| compound | symmetry | case | theory | remark | largest principal value of the r2SCAN BTE lattice thermal conductivity tensor at 300 K [W/(m K)] | isotope-pure κph at T = 300 K, averaged over directions (BTE, r2SCAN) [W/(m K)] | κ_lat along the a axis at 300 K from the phonon Boltzmann equation in r2SCAN [W/(m K)] | phonon thermal conductivity along b at 300 K from r²SCAN Boltzmann transport calculations [W/(m K)] | κL,c(300 K) from DFT (r2SCAN) + phonon BTE [W/(m K)] |
|---|---|---|---|---|---|---|---|---|---|
| cubic W4Fe4Si3As | P-43m, no. 215 | temperature: 300 | r2SCAN meta-GGA | without scattering by electrons; metallic, and in good metals electrons carry most of the heat; the lattice part leaves out scattering by electrons, so may be too high | 29.05 | 29.49 | 29.05 | 29.05 | 29.05 |